gray arsenic, nanosheet, 1L by rVV10 => CBM depth below vacuum 3.9 eV